formula; case; method; remark; result
pair of neutral Ne and Cl atoms in vacuum; lowest electronic state found, relative to the separate atoms; scalar-relativistic r2SCAN; not checked against measurements; "interaction energy (0.4 Å apart) 818.9 eV; interaction energy (0.45 Å apart) 623.7 eV; interaction energy (0.5 Å apart) 479.7 eV; interaction energy (0.6 Å apart) 271.3 eV; interaction energy (0.7 Å apart) 154.9 eV; interaction energy (0.8 Å apart) 91.86 eV"
V_O near the SiO₂/Si₃N₄ interface; 4.1 Å into the amorphous SiO2 from interface 2, at a site bonded to 2 Si, Fermi level at the VBM of amorphous Si3N4, against O2 molecules; HSE06; "one site in one model; not converged with the cell's size; not checked against measurements"; "formation energy (charge +2) 3.09 eV; formation energy (charge -1) 8.38 eV"
B in place of one Si atom 2.8 Å below the Si/Ti-terminated C54-TiSi2(131) surface; axes a < b < c; r2SCAN+rVV10 on rescaled rev-vdW-DF2 geometries; the same calculation in rev-vdW-DF2 missed its lab check on pure metals; "substitution energy (B taken from gaseous BH3 minus 3/2 H2, Si returned to solid Si) 0.49 eV; segregation energy (from the like site 4.6 Å deep, negative if this site is favored) -0.23 eV"
amorphous Ga-Zn oxide (Ga:Zn = 5:1); "O atom (bonded to 3 Ga; 3.54 Å from the defect) at an O vacancy (charge 0; the missing O was bonded to 3 Ga; nearest metals Ga at 1.4 Å, Ga at 1.5 Å, Ga at 2.1 Å, Ga at 3.2 Å and Ga at 3.3 Å)"; LAK on r2SCAN geometries; "such values missed their lab check; a learned potential made the glass"; quadrupole coupling C_Q of ¹⁷O 4.10 MHz
adsorbate-free Mo(110); "Cl atom (in Cl3W; bonded to W, and to 2 Mo of the surface; Cl-W 2.44 Å, Cl-surface Mo 2.60 to 2.65 Å) of the adsorbed product of the step WCl4* → WCl3* + Cl* (earlier: WCl5 dissociates at its bond to Cl), coverage 0.89 per nm²"; r2SCAN ΔSCF on r2SCAN+rVV10 geometries; "its lab check passed, but had no case like this; the product may have lower forms"; core-level Cl 2p3/2 binding energy (from the Fermi level, calibrated to one measured line) 199.68 eV
pair of neutral Sb and Tl atoms in vacuum; lowest electronic state found; scalar-relativistic r2SCAN; -; "highest occupied orbital energy (1.5 Å apart) -6.04 eV; highest occupied orbital energy (1.6 Å apart) -5.87 eV; highest occupied orbital energy (1.8 Å apart) -5.60 eV; highest occupied orbital energy (2 Å apart) -5.35 eV; highest occupied orbital energy (2.2 Å apart) -5.04 eV; highest occupied orbital energy (2.4 Å apart) -4.76 eV"
fully passivated Si(100)-2×1 with one OH on each dimer atom along one side of the row and one H on each along the other; band of the umbrella of CH3 bonded to N (3 modes per cell) at the reacting site after the step O-H* + Hf(NEtMe)4 → O-Hf(NEtMe)3* + HNEtMe, 1.2 nm² cell; rev-vdW-DF2; "not checked against measurements; the product may have lower forms"; infrared intensity (per cell, field normal to the surface) 0.8 km/mol
amorphous oxide of In and Zn in the atomic ratio 1:2; "O atom (bonded to 2 In and 2 Zn; 3.67 Å from the defect) at interstitial H (charge +1; as a hydroxyl; nearest metals Zn at 2.3 Å, In at 2.6 Å, In at 2.8 Å, In at 2.9 Å and Zn at 3.2 Å)"; r2SCAN; "not checked against measurements; a learned potential made the glass; without the cell's charged background, about 0.2 eV higher per unit of positive charge; with the core hole its sign may differ"; "initial-state O 1s binding-energy shift (relative to its element's mean in the defect-free film) 0.37 eV; initial-state O 1s binding-energy shift (relative to the same atom without the defect) 0.03 eV"